Calculated properties

cubic Mn₅Al₃ [#229]
functional: hybrid DFT (HSE06)
near-Fermi-level density of states (DOS, window half-width ≈ 0.2 eV): 0.376 states/eV per atom
spin polarization ratio near the Fermi energy: -47.40 %
arithmetic mean of the Voigt and Reuss shear moduli: 43.41 GPa
VRH Young's modulus: 109.8 GPa
single-crystal elastic constant C11: 91.20 GPa
single-crystal elastic constant C12: 71.32 GPa

trigonal CaZn₂P₂ [#164], +4.5% uniaxial strain along [11-20]
functional: DFT-PBEsol
remark: without LO-TO splitting
ω_max(Γ): 298 cm-1

Nb5Cu [P4/mmm]
functional: DFT-PBEsol
ρ(300 K): 24 μΩ·cm

orthorhombic ordered Rb₀.₅Na₀.₅AuSe₀.₅S₀.₅ [#38]
functional: DFT (r2SCAN)
atomic volume: 29 A^3/atom

HfPd2Si [P63/mmc]
functional: DFT (LDA)
remark: doubtful: it includes the strain energy of another functional's geometry
E_form: -0.8 eV per atom

alpha-AgGaO₂, +2.25% shear strain between [1-100] and [11-20]
functional: DFT-PBEsol
average nearest-neighbor distance: 2.009 Å
shortest Ag–neighbor distance in the first coordination shell: 2.084 Å
longest Ag–X distance (X = first-shell neighbor): 2.084 Å

Sr3Sc2O6 [I4/mmm], -1.2% biaxial strain in the (001) plane
functional: DFT-PBEsol
ε(0): 25

tetragonal CaRu₂Al₃ [#123]
functional: DFT (r2SCAN)
atomic volume: 16 A^3/atom

half-Heusler TiIrAs [F-43m], +1% biaxial strain in the (001) plane, other dimensions held
functional: vdW-DF-C09
ΔE vs. the undeformed cell: 4.088 meV per atom
average in-plane stress (tensile positive): 3.743 GPa

orthorhombic CoCuAg₈ [#65]
functional: hybrid DFT (HSE06)
remark: not the ground state
magnetic moment: 0.2 Bohr magnetons per atom

tetragonal In₄GeSb₂Se [#121]
functional: DFT (LDA)
atomic volume: 31 A^3/atom

AuBe5-type ZrNi₅ [#216]
functional: r2SCAN+rVV10
atomic volume: 12 A^3/atom

monoclinic YHfAg [#11]
functional: AM05
near-Fermi-level density of states (DOS, window half-width ≈ 0.4 eV): 0.867 states/eV per atom

BaSrCu2S2F2 [P4mm], +1.2% shear strain between [110] and [001]
functional: PBEsol+U
ΔE vs. the undeformed cell: 0.349 meV per atom
shearing stress (τ): 0.530 GPa

SiSn [Imm2], at 4 GPa
functional: DFT (r2SCAN)
atomic volume: 27 A^3/atom

tetragonal SrHfNiAs₂ [#119]
functional: DFT-PBEsol
lowest Γ-point phonon frequency excluding acoustic modes (imaginary reported as negative): 82.69 cm-1